Computed values

HSE predicts that NaMg2AlSeS3 in Cm (-2% biaxial strain in the (010) plane) has a longest Se–X distance (X = first-shell neighbor) of 2.810 Å and a strain component in the direction normal to (010) of 2.225 %.

DD-r2SCANH predicts that Zn$_3$Be$_2$S$_3$Te$_2$ in R3m (+3.6% shear strain between [0001] and [1-100]) has a computed smallest direct gap of 1.937 eV.

rVV10 predicts that CTe$_2$ in Cmce (at 4 GPa) has a mean atomic volume of 25.8 Å3/atom.

PET-MAD-S 1.6 (machine-learned potential) predicts that AlIrTcTa in P$\bar{4}$3m has a bulk modulus of 215 GPa.

rev-vdW-DF2 gives SF$_6$ in Im$\bar{3}$m (at 6 GPa) a lowest zone-center optical phonon frequency (negative if imaginary) of -97.29 cm-1.

PBEsol+SOC predicts that Fe3NiSi4 in R3 has a density of states within about 0.2 eV of the Fermi energy of 0.497 states/eV per atom, a largest on-site spin moment of 0.651 μB and a largest absolute orbital contribution to an atom's magnetic moment of 0.016 μB.

HISS predicts that SnZrSSe$_3$ in Cm (+0.8% biaxial strain in the (100) plane) (remark: doubtful) has a computed smallest direct gap of 0.958 eV.

HSE12 predicts that Sr$_4$Te$_3$ in R$\bar{3}$m (-2.4% uniaxial strain along [1-100]) has a computed band gap of 0.00 eV.

MACE-MPA-0+D3(BJ) (machine-learned potential) predicts that GaCd$_2$LiS$_4$ in I$\bar{4}$2m has a bulk modulus of 51 GPa.

DFT-LDA gives AuCr$_4$GeC$_2$ in P$\bar{6}$m2 a formation enthalpy of -0.09 eV/atom.

r²SCAN predicts that Fe2CoPd3Ni2 in R3m (at 3 GPa) has a density of states within about 0.2 eV of the Fermi energy of 0.911 states/eV per atom, a spin polarization near the Fermi level of -66.51 % and a largest on-site spin moment of 3.120 μB.

HSE06+D3(BJ) predicts that TiSeS in P$\bar{4}$m2 has a computed smallest direct gap of 1.991 eV.